First-principles data

| formula | case | functional | remark | result |
|---|---|---|---|---|
| the C40 VSi2(0001) / 7 O atoms per nm² / C40 VSi2(0001) junction | listed from the bottom up, close-packed rows parallel | PBEsol + Landauer transport | the same calculation in r2SCAN missed its lab check on sharp joins of pure metals; an idealized interface; its magnetic state is unsure; a lower structure may exist | areal resistance 3.16 fΩ m²; mean electron reflectance 58.0 %; Landauer G/A 0.1837 ×10¹⁵ S/m² |
| asymmetric 61.9° grain boundary (1 -5 5)/(-7 -1 1) (Σ17) in bcc Ta | - | LAK + Landauer transport | the same calculation in r2SCAN missed its lab check; may depend on the cell's size; may not be converged | areal resistance 0.825 fΩ m²; average electron reflection coefficient, incident from the (1 $\bar{5}$ 5) grain 57.0 %; average electron reflection coefficient, incident from the ($\bar{7}$ $\bar{1}$ 1) grain 58.4 %; Landauer G/A 0.6992 ×10¹⁵ S/m² |